At the r2SCAN level, YScPtAu (space group F-43m) shows a 5d orbital population per Au atom (occupied states) of 9.6 and a centre of gravity of the occupied Au 5d states with respect to the Fermi energy of -5.30 eV.